LDA gives O<sub>8</sub>ScSi<sub>2</sub>V (I-4m2) a harmonic mean of the directional hole effective masses of 2.096 m_e. PBE gives AlIn<sub>2</sub>N<sub>3</sub> (Cmc2<sub>1</sub>) (-2.4% (100) biaxial strain) a volume of 13.6 Å³/atom.